Computed values

r²SCAN run on IrAl (CsCl prototype), Σ3 (112)[1-10] symmetric tilt grain boundary, Zn on Ir site, lowest-energy site, one solute atom per 0.88 nm² finished: shortest Zn-Ir distance from the solute = 2.57 Å, shortest Zn-Al distance from the solute = 2.61 Å, net Bader charge of the Zn solute = -0.11 e, V_Vor(Zn solute) = 14.2 Å^3